Relaxed structures from a DFT study of Pt on Si's site next to interstitial Na in Si (Fd-3m)

They can include metastable forms, forms that only their symmetry keeps from distorting, and reference structures, such as a clean host or a free molecule. Many lattices were held, and may come from another functional. Learned potentials proposed many of the starting structures, and made any amorphous part.

A supercell with the defect (1 Na, 1 Pt and 215 Si atoms, charge -1), relaxed in r2SCAN:
217
Lattice="16.3327 0 0 0 0 16.3327 0 -16.3327 0" pbc="T T T"
Si 11.568 -15.704 0.635
Si 6.075 -4.69 0.638
Si 6.155 -15.742 0.709
Si 0.679 -15.64 0.681
Si 8.847 -12.97 0.68
Si 3.415 -12.941 0.685
Si 14.291 -12.924 0.673
Si 0.682 -10.21 0.679
Si 6.134 -10.215 0.681
Si 11.558 -10.214 0.681
Si 3.397 -7.489 0.676
Si 8.843 -7.474 0.685
Si 14.286 -7.479 0.686
Si 0.679 -4.769 0.681
Si 11.595 -4.668 0.725
Na 8.832 -4.625 0.695
Si 3.388 -2.036 0.679
Pt 8.873 -1.96 0.656
Si 14.304 -2.033 0.683
Si 10.197 -14.365 2.022
Si 4.784 -14.322 2.028
Si 15.656 -14.275 2.04
Si 2.048 -11.572 2.038
Si 7.493 -11.589 2.034
Si 12.916 -11.584 2.039
Si 4.757 -8.857 2.033
Si 15.644 -8.855 2.041
Si 10.206 -8.838 2.041
Si 2.032 -6.138 2.043
Si 12.927 -6.103 2.044
Si 15.657 -3.402 2.042
Si 2.036 -0.672 2.041
Si 12.95 -0.664 2.043
Si 7.408 -6.128 2.12
Si 4.729 -3.395 2.061
Si 7.438 -0.864 2.089
Si 10.275 -3.126 2.156
Si 8.818 -15.742 3.372
Si 3.4 -15.65 3.405
Si 14.304 -15.64 3.4
Si 6.132 -12.953 3.396
Si 11.547 -12.97 3.38
Si 0.682 -12.921 3.403
Si 3.406 -10.218 3.402
Si 8.846 -10.215 3.393
Si 14.276 -10.215 3.399
Si 0.676 -7.501 3.404
Si 6.083 -7.515 3.444
Si 11.563 -7.47 3.402
Si 3.381 -4.771 3.406
Si 14.307 -4.766 3.412
Si 0.681 -2.039 3.404
Si 8.889 -4.69 3.452
Si 6.045 -2.053 3.483
Si 11.7 -1.998 3.531
Si 7.499 -14.322 4.743
Si 10.207 -11.585 4.748
Si 2.041 -14.284 4.76
Si 12.928 -14.292 4.76
Si 4.773 -11.583 4.754
Si 15.648 -11.565 4.761
Si 2.044 -8.856 4.763
Si 7.494 -8.857 4.77
Si 12.923 -8.843 4.756
Si 4.745 -6.117 4.783
Si 10.207 -6.119 4.777
Si 15.658 -6.136 4.766
Si 2.033 -3.403 4.771
Si 7.466 -3.395 4.798
Si 12.999 -3.417 4.831
Si 4.714 -0.673 4.813
Si 10.22 -0.669 4.789
Si 15.657 -0.675 4.765
Si 0.684 -15.648 6.123
Si 6.122 -15.65 6.127
Si 11.569 -15.638 6.142
Si 3.405 -12.929 6.123
Si 8.843 -12.941 6.113
Si 14.288 -12.928 6.12
Si 0.678 -10.21 6.126
Si 6.125 -10.218 6.121
Si 11.564 -10.215 6.112
Si 3.394 -7.493 6.133
Si 8.852 -7.489 6.13
Si 14.287 -7.49 6.124
Si 0.677 -4.768 6.129
Si 6.121 -4.771 6.147
Si 11.576 -4.767 6.14
Si 8.848 -2.036 6.139
Si 3.375 -2.044 6.152
Si 14.328 -2.034 6.163
Si 4.768 -14.284 7.486
Si 10.209 -14.276 7.492
Si 15.651 -14.288 7.481
Si 2.042 -11.57 7.485
Si 7.489 -11.572 7.479
Si 12.929 -11.564 7.48
Si 4.765 -8.856 7.483
Si 10.206 -8.856 7.482
Si 15.651 -8.847 7.486
Si 2.039 -6.127 7.489
Si 7.485 -6.137 7.495
Si 12.931 -6.132 7.493
Si 4.757 -3.403 7.495
Si 10.209 -3.403 7.492
Si 15.668 -3.404 7.504
Si 2.032 -0.677 7.496
Si 7.486 -0.672 7.491
Si 12.934 -0.675 7.492
Si 3.404 -15.648 8.844
Si 8.846 -15.64 8.848
Si 14.293 -15.645 8.848
Si 0.681 -12.932 8.847
Si 6.125 -12.921 8.845
Si 11.569 -12.917 8.849
Si 3.402 -10.21 8.849
Si 8.848 -10.21 8.845
Si 14.291 -10.209 8.846
Si 0.679 -7.487 8.848
Si 11.568 -7.498 8.846
Si 8.846 -4.769 8.848
Si 14.292 -4.766 8.848
Si 0.683 -2.037 8.845
Si 6.124 -2.039 8.847
Si 11.57 -2.038 8.849
Si 6.124 -7.501 8.851
Si 3.398 -4.768 8.85
Si 2.046 -14.288 10.209
Si 7.487 -14.275 10.204
Si 12.929 -14.282 10.204
Si 4.766 -11.565 10.212
Si 10.205 -11.562 10.208
Si 15.652 -11.57 10.208
Si 7.487 -8.855 10.216
Si 12.93 -8.851 10.21
Si 2.042 -8.847 10.209
Si 4.761 -6.136 10.202
Si 10.21 -6.132 10.204
Si 15.653 -6.125 10.207
Si 2.024 -3.404 10.192
Si 7.486 -3.402 10.203
Si 12.936 -3.399 10.203
Si 4.763 -0.675 10.203
Si 10.21 -0.67 10.203
Si 15.668 -0.675 10.192
Si 3.365 -2.034 11.533
Si 14.323 -2.038 11.537
Si 0.679 -15.645 11.567
Si 6.128 -15.64 11.556
Si 11.574 -15.644 11.564
Si 3.407 -12.928 11.572
Si 8.855 -12.924 11.569
Si 14.288 -12.926 11.572
Si 0.681 -10.209 11.569
Si 6.128 -10.215 11.584
Si 11.567 -10.21 11.572
Si 3.404 -7.49 11.573
Si 8.842 -7.479 11.574
Si 14.296 -7.488 11.564
Si 0.68 -4.766 11.568
Si 6.115 -4.766 11.554
Si 11.568 -4.763 11.557
Si 8.844 -2.033 11.556
Si 4.767 -14.292 12.932
Si 10.199 -14.296 12.927
Si 15.656 -14.282 12.931
Si 2.048 -11.564 12.931
Si 7.488 -11.584 12.944
Si 12.923 -11.573 12.937
Si 10.199 -8.852 12.928
Si 15.65 -8.851 12.93
Si 4.771 -8.843 12.938
Si 2.034 -6.132 12.929
Si 7.484 -6.103 12.933
Si 12.945 -6.112 12.915
Si 4.697 -3.418 12.861
Si 10.227 -3.38 12.908
Si 15.657 -3.399 12.924
Si 2.035 -0.675 12.926
Si 7.484 -0.664 12.911
Si 12.985 -0.669 12.875
Si 5.997 -1.998 14.16
Si 11.648 -2.025 14.212
Si 8.892 -15.704 14.292
Si 3.385 -15.638 14.291
Si 14.296 -15.644 14.286
Si 6.147 -12.97 14.313
Si 0.679 -12.917 14.291
Si 11.567 -12.945 14.293
Si 3.415 -10.215 14.296
Si 8.846 -10.214 14.302
Si 14.288 -10.209 14.293
Si 0.682 -7.498 14.292
Si 6.125 -7.47 14.297
Si 11.602 -7.504 14.258
Si 3.388 -4.767 14.284
Si 14.303 -4.763 14.293
Si 8.803 -4.668 14.265
Si 0.678 -2.038 14.29
Si 10.274 -6.117 15.587
Si 12.952 -3.38 15.633
Si 7.372 -3.125 15.586
Si 10.279 -0.774 15.581
Si 4.738 -0.669 15.64
Si 7.506 -14.365 15.663
Si 2.035 -14.276 15.651
Si 12.933 -14.296 15.661
Si 4.779 -11.585 15.653
Si 10.203 -11.588 15.657
Si 15.652 -11.562 15.655
Si 2.046 -8.856 15.654
Si 12.932 -8.852 15.662
Si 7.486 -8.838 15.654
Si 4.751 -6.118 15.654
Si 15.656 -6.132 15.65
Si 2.035 -3.403 15.651
Si 15.657 -0.67 15.65
